DFT (PBEsol) run on CuO [P6_3mc] finished: K_0 = 151 GPa
SCAN run on TiMoRuAu [F-43m], external pressure of 2 GPa finished: calculated VBM–CBM gap = 0.00 eV
HSE06@PBE run on ordered Sn0.5Ge0.5Te [R-3m], biaxially strained by +0.8% in the (0001) plane finished: calculated lowest direct band-gap energy E_dir = 0.522 eV
DFT (PBEsol) run on orthorhombic BaTiO3, biaxially strained by +2% in the (100) plane finished: lowest q = 0 optical phonon frequency ν_opt (minus sign if imaginary) = 154.5 1/cm, average electronic part of the relative permittivity = 5.668, zero-frequency electronic refractive index (directional average) = 2.381; vs expt.: unstrained BaTiO3 (P4mm): electronic permittivity 5.8 (square of refractive index); unstrained BaTiO3 (orthorhombic, Amm2): refractive index 2.395 (at 589 nm, least principal value)
DFT (PBE) run on KLaTi2O6 [Pmm2], ε = +2.4% along [001], all other strain components zero finished: energy relative to the unstrained structure = 1.165 meV per atom, stress along the uniaxial loading direction (positive for tension) = 1.494 GPa
DFT (PBEsol) run on tetragonal perovskite PbTiO3, biaxially strained by +1.6% in the (001) plane (remark: without LO-TO splitting) finished: highest Γ-point phonon frequency = 614 1/cm; vs expt.: unstrained PbTiO3 (tetragonal, P4mm): highest zone-centre phonon 794 cm⁻¹ (single crystal, A1(LO3) mode, Raman)
r2SCAN meta-GGA run on BaSrHfSnO6 [F-43m] finished: volume per atom = 14.0 Å3/atom
MACE-MPA-0 (machine-learned potential) run on MnFeNi [Imm2], biaxially strained by +2.4% in the (001) plane finished: volume per atom = 11.7 Å3/atom
LAK run on ordered W0.25Mo0.75N [Pmm2] (remark: doubtful: it includes the strain energy of another functional's geometry) finished: energy difference ΔE with respect to the Fmm2 ordered configuration = -2.300 meV per atom
DFT (PBE) run on C15 CaPd2, external pressure of 12 GPa finished: volume per atom = 17.7 Å3/atom
HSE06 hybrid DFT run on TiTa3O8 [P2/m] finished: calculated VBM–CBM gap = 0.00 eV
r2SCAN meta-GGA run on Ti3VAl2C2 [P3m1], (0001) in-plane biaxial strain of +2%, no out-of-plane cell relaxation finished: mean distance to the closest neighbouring atom = 2.285 angstrom, shortest center-to-vertex distance in the Al coordination polyhedron = 2.788 angstrom, maximum distance from Al to its first-shell neighbors = 3.068 angstrom
GW (G₀W₀@PBE) run on ZrO2 [P42/nmc] finished: calculated lowest direct band-gap energy E_dir = 5.680 eV; vs expt.: ZrO2 (tetragonal, P42/nmc): smallest direct gap 5.87 eV (film, nanostructure, 5 nm layers in Al2O3 nanolaminate, Al2O3 absorption subtracted, optical transmission and reflection)
PET-OMAD-S (machine-learned potential) run on AgTaAs2 [R-3m] (remark: without LO-TO splitting) finished: highest Γ-point phonon frequency = 230 1/cm
DFT (PBEsol) run on In2GaAsSb2 [Pmn2_1], uniaxial strain ∥ [100]: -1.2% finished: energy relative to the unstrained structure = 1.014 meV per atom, stress along the uniaxial loading direction (positive for tension) = -0.856 GPa
DFT (PBEsol) run on ZrSiO4 [P-421m], at 2.5 GPa finished: CBM effective mass = 2.21 m0
DFT (PBEsol) run on Ge2NF [Aem2], external pressure of 1.5 GPa finished: calculated lowest direct band-gap energy E_dir = 0.511 eV
r2SCAN meta-GGA run on AuCu2SbO4 [P2/m] finished: density of electronic states g(E) within roughly 0.2 eV on either side of the Fermi level = 0.472 states/eV per atom
BLYP run on NbFeSb [F-43m] finished: K_0 = 146 GPa
DFT-LDA run on ordered Ge0.75Si0.25 [P-6m2], uniaxial strain ∥ [0001]: +3% (remark: without LO-TO splitting) finished: highest Γ-point phonon frequency = 389 1/cm
PBEsol+SOC run on WSnS4, two-dimensional crystal finished: work function φ = 5.55 eV
DFT (PBEsol) run on Pb2HfTiS6 [Pmm2], external pressure of 2 GPa finished: calculated lowest direct band-gap energy E_dir = 0.636 eV
PET-OMat-S+D3(BJ) (machine-learned potential) run on Sb2Se3 [Pnma], +0.75% biaxial strain in the (100) plane finished: energy relative to the unstrained structure = 0.738 meV per atom, average in-plane stress (tensile positive) = 0.576 GPa
MACE-MPA-0 (machine-learned potential) run on InGaScAlO6 [Cm], biaxially strained by +2.4% in the (001) plane finished: volume per atom = 12.6 Å3/atom
DFT (PBEsol) run on Fe2PCl, two-dimensional crystal, +1% uniaxial strain along the shortest lattice vector, other dimensions fixed finished: density of electronic states g(E) within roughly 0.2 eV on either side of the Fermi level = 0.769 states/eV per atom, electron spin polarization in an energy window around E_F = -9.38 %, maximum site-projected spin moment = 2.097 μ_B, energy relative to the unstrained structure = -0.217 meV per atom, uniaxial stress (tension positive) = 0.129 N/m
LDA (VWN) run on HfNaTeSe [R3m], external pressure of 8 GPa finished: density of electronic states g(E) within roughly 0.2 eV on either side of the Fermi level = 0.409 states/eV per atom, average v_F = 5.175 10⁵ m/s
DFT (PBEsol) run on SnSi5 [P3m1], cell parameters taken from GeSi5 finished: K_0 = 110 GPa
DFT (PBE) run on MoWO5 [I4mm] finished: volume per atom = 18.0 Å3/atom
DFT (PBEsol) run on willemite-II Si3N4 [I-43d], external pressure of 3 GPa finished: static dielectric constant ε_0 = 9.5; vs expt.: Si3N4 (phase not stated) at ambient pressure: static permittivity 7.5 (300 K)
r2SCAN meta-GGA run on Co3Pd3In2Bi2 [Pmm2], cell parameters taken from Co3Ag3In2Bi2 finished: density of electronic states g(E) within roughly 0.2 eV on either side of the Fermi level = 0.519 states/eV per atom, electron spin polarization in an energy window around E_F = -26.79 %, maximum site-projected spin moment = 1.888 μ_B
MEAM (force field) run on CoFe [P-1] finished: energy difference ΔE with respect to the P21/m ordered configuration = 11.50 meV per atom
DFT (PBE) run on ZnSiN2 [P3m1], +1.5% biaxial strain in the (0001) plane finished: lowest q = 0 optical phonon frequency ν_opt (minus sign if imaginary) = 166.0 1/cm